[HSE06] substitutional Ga on the As site near the interface of Al2O3 on cation-terminated In0.5Ga0.5As(001), 4.7 Å into the In0.5Ga0.5As from interface 2, the lower cation-terminated (001) face of In0.5Ga0.5As against Al2O3, at a site bonded to 2 Ga + 2 In (remark: one site in one model; not converged with the cell's size; this method missed its lab check; includes rebonding): vertical transition level relative to the valence band maximum of In0.5Ga0.5As, q = 0 → -1 = 0.84 eV, ionic relaxation energy in charge state -1 after a vertical transition from charge state 0 = 0.44 eV, vertical transition level relative to the valence band maximum of In0.5Ga0.5As, q = -1 → 0 = 0.13 eV, ionic relaxation energy in charge state 0 after a vertical transition from charge state -1 = 0.27 eV, ΔQ = (Σ mi ΔR_i²)^½ between charge states 0 and -1 = 4.5 amu^½ Å